DFT results

At the rVV10 level, trigonal Zr2Sn3S4Se6 (P3m1) shows a volume per atom of 25.4 Å3/atom.